formula, system, functional, remark, mean Z*aa(La) [e], average Born dynamical charge of La along b [e], average dynamical effective charge of lanthanum in the c direction [e], mean Z*aa(Al) [e], average Born dynamical charge of Al along b [e], average dynamical effective charge of aluminum in the c direction [e]
perovskite compound LaAlO3, "(111) epitaxial film at a biaxial misfit strain of +2%, R-3c phase, pseudocubic axes chosen so that a ≤ b ≤ c", PBEsol on r2SCAN+rVV10 geometries, not checked against measurements, 4.40, 4.40, 4.40, 2.94, 2.94, 2.94